DFT results

When a gallium atom occupying a silicon lattice site neighboring a vanadium atom occupying a silicon lattice site in 4H-SiC (at the h site of Si and the k site of Si, spin moment 1 μB in charge state -1 and 2 μB in charge state -2) is calculated with HSE06 (remark: the pair isn't bound at some charges; such energies were too low in their lab check), the vertical photoluminescence energy for electron capture at charge -1 is 0.18 eV, the vertical absorption energy for exciting an electron from the defect at charge -2 to the conduction band is 0.96 eV, the classical (Franck-Condon) emission energy for radiative hole capture at charge -2 is 2.18 eV and the Franck-Condon photoionization energy for hole release from charge -1 is 2.96 eV.

When Al on Si's site next to Si on N's site in beta-Si3N4 in P63/m (on the N site with 3 Si neighbours at a mean 1.74 Å, net spin 1 μB at charge -1 and 0 μB at charge -2) is calculated with HSE06 (remark: one charge is never the lowest (negative U); the pair isn't bound at some charges; such energies were too low in their lab check), the vertical photoluminescence energy for electron capture at charge -1 is 1.31 eV, the vertical absorption energy for exciting an electron from the defect at charge -2 to the conduction band is 3.32 eV, the classical (Franck-Condon) emission energy for radiative hole capture at charge -2 is 2.45 eV and the Franck-Condon photoionization energy for hole release from charge -1 is 4.46 eV.

When As on O's site in monoclinic ZrO2 in P21/c (on the O site with 3 Zr neighbours at a mean 2.09 Å, net spin 1 μB at charge +2 and 0 μB at charge +1) is calculated with DD-r2SCAN (remark: it has rearranged away from the named sites; one charge is never the lowest (negative U); such values missed their lab check), the vertical photoluminescence energy for electron capture at charge +2 is 1.96 eV and the vertical absorption energy for exciting an electron from the defect at charge +1 to the conduction band is 3.98 eV.

When the point defect Os(Ti) in rutile TiO2 (total spin moment of 1 μB in the +3 charge state and 2 μB in the +2 charge state) is calculated with HISS (remark: depends on the cell's size; the host also self-traps holes; such values missed their lab check), the classical (Franck-Condon) emission energy for radiative hole capture at charge +2 is 0.41 eV and the Franck-Condon photoionization energy for hole release from charge +3 is 2.14 eV.

When the point defect Cu(Mg) in periclase (MgO) (total spin moment of 2 μB in the +1 charge state and 1 μB in the 0 charge state) is calculated with HSE06 (remark: such energies were too low in their lab check), the vertical photoluminescence energy for electron capture at charge +1 is 3.91 eV, the vertical absorption energy for exciting an electron from the defect at charge 0 to the conduction band is 6.27 eV, the classical (Franck-Condon) emission energy for radiative hole capture at charge 0 is 0.27 eV and the Franck-Condon photoionization energy for hole release from charge +1 is 2.63 eV.

When a vacancy of In next to interstitial F in bixbyite In2O3 in Ia-3 (on the In site with 6 O neighbours at a mean 2.19 Å, net spin 2 μB at charge 0 and 1 μB at charge -1) is calculated with HSE06 (remark: the same atoms are lower as another defect; one charge is never the lowest (negative U); the host also self-traps holes; such energies were too low in their lab check), the classical (Franck-Condon) emission energy for radiative hole capture at charge -1 is 0.67 eV.

When the point defect Si(La) in hexagonal La2O3 in P-3m1 (total spin moment of 0 μB in the +1 charge state and 1 μB in the 0 charge state) is calculated with DD-r2SCAN (remark: one charge is never the lowest (negative U); depends on the cell's size; the host also self-traps holes; such values missed their lab check), the classical (Franck-Condon) emission energy for radiative hole capture at charge 0 is 4.12 eV.

When the (Ba(Hf) + H(i)) complex in monoclinic HfO2 (μ_tot(q = 0) = 1 μB, μ_tot(q = -1) = 0 μB, q = -1 in a metastable atomic configuration) is calculated with DD-r2SCAN (remark: one charge is never the lowest (negative U); such values missed their lab check), the vertical photoluminescence energy for electron capture at charge 0 is 3.03 eV and the vertical absorption energy for exciting an electron from the defect at charge -1 to the conduction band is 6.05 eV.

When Zn on Ge's site in rutile GeO2 in P42/mnm (net spin 1 μB at charge -1 and 0 μB at charge -2) is calculated with HISS (remark: such values missed their lab check), the vertical photoluminescence energy for electron capture at charge -1 is 2.93 eV, the vertical absorption energy for exciting an electron from the defect at charge -2 to the conduction band is 4.53 eV, the classical (Franck-Condon) emission energy for radiative hole capture at charge -2 is 0.51 eV and the Franck-Condon photoionization energy for hole release from charge -1 is 2.11 eV.

We ran HSE06 on the (Ca(Ga) + V(Ga)) complex in wurtzite GaN in P63mc (total spin moment of 0 μB in the 0 charge state and 1 μB in the -1 charge state) (remark: such energies were too low in their lab check) and found that its vertical photoluminescence energy for electron capture at charge 0 is 0.49 eV, its vertical absorption energy for exciting an electron from the defect at charge -1 to the conduction band is 2.46 eV, its classical (Franck-Condon) emission energy for radiative hole capture at charge -1 is 0.75 eV and its Franck-Condon photoionization energy for hole release from charge 0 is 2.73 eV.

When Au on Zn's site in zinc-blende ZnSe in F-43m (net spin 1 μB at charge 0 and 0 μB at charge -1) is calculated with r²SCAN (remark: such energies were too low in their lab check), the vertical photoluminescence energy for electron capture at charge 0 is 1.19 eV, the vertical absorption energy for exciting an electron from the defect at charge -1 to the conduction band is 1.52 eV, the classical (Franck-Condon) emission energy for radiative hole capture at charge -1 is 0.36 eV and the Franck-Condon photoionization energy for hole release from charge 0 is 0.69 eV.

We ran HSE06 on the (C(O) + Li(i)) complex in alpha-quartz SiO2 in P3221 (total spin moment of 0 μB in the +3 charge state and 1 μB in the +2 charge state) (remark: the same atoms are lower as another defect; one charge is never the lowest (negative U); the pair isn't bound at some charges; an unsure charge correction; such energies were too low in their lab check) and found that its vertical photoluminescence energy for electron capture at charge +3 is 4.84 eV, its vertical absorption energy for exciting an electron from the defect at charge +2 to the conduction band is 7.79 eV and its Franck-Condon photoionization energy for hole release from charge +3 is 2.99 eV.

When the (Zn(Si) + O(i)) complex in c-Si (μ_tot(q = 0) = 0 μB, μ_tot(q = -1) = 1 μB, q = 0 in a metastable atomic configuration) is calculated with DD-r2SCAN (remark: such values missed their lab check), the vertical photoluminescence energy for electron capture at charge 0 is 0.18 eV, the vertical absorption energy for exciting an electron from the defect at charge -1 to the conduction band is 0.79 eV, the classical (Franck-Condon) emission energy for radiative hole capture at charge -1 is 0.36 eV and the Franck-Condon photoionization energy for hole release from charge 0 is 0.97 eV.

When the point defect Y(C) in diamond (C) (total spin moment of 1 μB in the +2 charge state and 0 μB in the +1 charge state) is calculated with HISS (remark: may be a broken-symmetry spin state; the spin is unsure; such values missed their lab check), the vertical photoluminescence energy for electron capture at charge +2 is 5.16 eV, the vertical absorption energy for exciting an electron from the defect at charge +1 to the conduction band is 5.85 eV, the classical (Franck-Condon) emission energy for radiative hole capture at charge +1 is 0.16 eV and the Franck-Condon photoionization energy for hole release from charge +2 is 0.86 eV.

We ran DD-r2SCAN on the point defect Co(Sn) in tetragonal rutile SnO2 (μ_tot(q = 0) = 3 μB, μ_tot(q = -1) = 4 μB, q = 0 in a metastable atomic configuration) (remark: such values missed their lab check) and found that its vertical photoluminescence energy for electron capture at charge 0 is 2.10 eV, its vertical absorption energy for exciting an electron from the defect at charge -1 to the conduction band is 3.70 eV, its classical (Franck-Condon) emission energy for radiative hole capture at charge -1 is 0.29 eV and its Franck-Condon photoionization energy for hole release from charge 0 is 1.89 eV.

When C on O's site next to a vacancy of O in beta-Ga2O3 in C2/m (on the O site with 3 Ga neighbours at a mean 1.91 Å and the O site with 4 Ga neighbours at a mean 2.01 Å, net spin 1 μB at charge -1 and 0 μB at charge -2, in a metastable form at charge -2) is calculated with r²SCAN (remark: one charge is never the lowest (negative U); the host also self-traps holes; such energies were too low in their lab check), the classical (Franck-Condon) emission energy for radiative hole capture at charge -2 is 2.03 eV.